crystal  case  theory  remark  segregation energy from a substitutional site in bulk Ru (negative if bound) [eV]
Nb at the (10-12)[1-210] symmetric tilt grain boundary in hcp Ru  substituting for Ru 2.9 Å from the boundary plane, one solute atom per 0.69 nm²  DFT (r2SCAN)  this method missed its lab check  -0.14